Crystal	Case	Theory	Remark	Result
single interstitial Hf atom in a-ZrB<sub>2</sub>	relaxed from the largest voids, mean over sites	PBEsol on r2SCAN geometries	the same calculation in r2SCAN missed its lab check; a learned potential made the glass; other atoms move most in some hops; the glass settled further at some sites; single hops understate the barrier to diffusion	energy barrier of the most facile single hop 4.17 eV; solution energy at the easiest hop's saddle against bulk Hf 4.14 eV
single interstitial Au atom in a-Ni<sub>60</sub>Nb<sub>40</sub>	relaxed from the largest voids, mean over sites	RPBE on r2SCAN geometries	the same calculation in r2SCAN missed its lab check; a learned potential made the glass; single hops understate the barrier to diffusion	energy barrier of the most facile single hop 1.04 eV
an extra Be atom in amorphous W50Si20N30	relaxed from the largest voids, mean over sites	RPBE on r2SCAN geometries	the same calculation in r2SCAN missed its lab check; a learned potential made the glass; single hops understate the barrier to diffusion	energy barrier of the most facile single hop 0.90 eV; solution energy at the easiest hop's saddle against bulk Be 0.58 eV
single interstitial Bi atom in a-TaC	relaxed from the largest voids, mean over sites	RPBE on r2SCAN geometries	the same calculation in r2SCAN missed its lab check; a learned potential made the glass; the glass settled further at some sites; single hops understate the barrier to diffusion	energy barrier of the most facile single hop 2.67 eV; solution energy at the easiest hop's saddle against bulk Bi 5.05 eV